DFT results

| formula | symmetry | case | theory | remark | result |
|---|---|---|---|---|---|
| pristine Si(001)(2×1) | - | band of the symmetric Si-H stretch of SiH2 bonded to two Ge (one mode per cell) at the reacting site after the step SiH2(g) → SiH2* (at the two atoms of one dimer (bare Ge and bare Ge)), 2.4 nm² cell | PBEsol | the product may have lower forms | band position (harmonic approximation) 2125 cm⁻¹ |
| amorphous SiO2 with 4.1 OH per nm² | - | band of the skeletal bend at CH bonded to two C and Hf (mixed with the bend of CH bonded to two C and Hf; skeletal bend at Hf bonded to five C, N and two O; 2 modes per cell) at the reacting site after the step O-H* + O-Hf(C5H5)(NMe2)2* → (O)2Hf(C5H5)(NMe2)* + HNMe2 (earlier: HfCp(NMe2)3 binds at O-H and loses NMe2 as HNMe2), 1.5 nm² cell | rev-vdW-DF2 | such values missed their lab check in r2SCAN+rVV10; one small patch, and a learned potential made the glass; the product may have lower forms | intensity-weighted average harmonic wavenumber 833 cm⁻¹ |
| gaseous SeO2F⁺ | - | singlet, rearranged, cation of: fluorodioxoselenium | ωB97X-D3(BJ) | - | harmonic vibrational frequency of mode 1 of 6 (ascending order) 286 cm⁻¹; harmonic vibrational frequency of mode 2 of 6 (ascending order) 311 cm⁻¹; harmonic vibrational frequency of mode 3 of 6 (ascending order) 630 cm⁻¹; harmonic vibrational frequency of mode 4 of 6 (ascending order) 740 cm⁻¹; harmonic vibrational frequency of mode 5 of 6 (ascending order) 822 cm⁻¹; harmonic vibrational frequency of mode 6 of 6 (ascending order) 1021 cm⁻¹ |
| 4H-SiC | P63mc | C on Si's site next to interstitial C, 4H polytype, charge +2, Cs symmetry, local vibrational mode: the highest of 5, shared by the defect's C and C | RPBE at r2SCAN's lattice | - | harmonic wavenumber ν̃ 1407 cm⁻¹ |
| 2H-MoS2 | P63/mmc | O on S's site next to W on Mo's site, 2H polytype, at the measured lattice, charge 0, Cs symmetry, local vibrational mode: the 3rd highest of 3 | HSE06 | may lie within the host's longitudinal optical band | harmonic wavenumber ν̃ 491 cm⁻¹ |
| gaseous BCl2Br | - | name: bromodichloroborane | ωB97X-D3(BJ) | - | harmonic vibrational frequency of mode 1 of 6 (ascending order) 210 cm⁻¹; harmonic vibrational frequency of mode 2 of 6 (ascending order) 224 cm⁻¹; harmonic vibrational frequency of mode 3 of 6 (ascending order) 419 cm⁻¹; harmonic vibrational frequency of mode 4 of 6 (ascending order) 437 cm⁻¹; harmonic vibrational frequency of mode 5 of 6 (ascending order) 913 cm⁻¹; harmonic vibrational frequency of mode 6 of 6 (ascending order) 988 cm⁻¹ |
| Ge(110) covered with hydrogen except at the reacting site | - | band of the Ge-H stretch of GeH bonded to three Ge (one mode per cell) at the reacting site before the step PH3(g) → PH2* + H* (at two bonded surface atoms (bare Ge and bare Ge)), 1.4 nm² cell | PBEsol | - | band position (harmonic approximation) 1958 cm⁻¹ |
| β-Si3N4(0001) with 6.0 NH2 and 6.0 NH per nm² | - | band of the bend of NH bonded to Hf and Si (one mode per cell) at the reacting site after the step N-H* + HfCp(NMe2)3 → N-Hf(C5H5)(NMe2)2* + HNMe2, 1.5 nm² cell | rev-vdW-DF2 | such values missed their lab check in r2SCAN+rVV10; the product may have lower forms | band position (harmonic approximation) 1097 cm⁻¹ |
| clean Si0.25Ge0.75(001)-2×1 | - | band of the symmetric Ge-H stretch of GeH3 bonded to Si (one mode per cell) at the reacting site after the step GeH4(g) → GeH3* + H* (at the two atoms of one dimer (bare Si and bare Si)), 2.5 nm² cell | rev-vdW-DF2 | the product may have lower forms | band position (harmonic approximation) 2024 cm⁻¹ |
| gaseous SnH2⁻ | - | doublet, anion of: tin dihydride | ωB97X-D3(BJ) | - | harmonic vibrational frequency of mode 1 of 3 (ascending order) 774 cm⁻¹; harmonic vibrational frequency of mode 2 of 3 (ascending order) 1588 cm⁻¹; harmonic vibrational frequency of mode 3 of 3 (ascending order) 1595 cm⁻¹ |
| baddeleyite-type HfO2 | - | C dopant on an O site neighboring a C dopant on an O site, charge -2, at a 4-fold site of O and a 3-fold site of O, C1 symmetry, local vibrational mode: the 2nd highest of 2 | r²SCAN | its lab check passed, but had no case like this; may lie within the host's longitudinal optical band | harmonic wavenumber ν̃ 833 cm⁻¹ |
| wurtzite GaN | - | B dopant on a Ga site, charge 0, C3v symmetry, local vibrational mode: the 4th highest of 4, in a phonon gap | r²SCAN | its lab check passed, but had no case like this | harmonic wavenumber ν̃ 454 cm⁻¹; harmonic LVM frequency for ¹⁰B instead of ¹¹B at the defect B site 458 cm⁻¹ |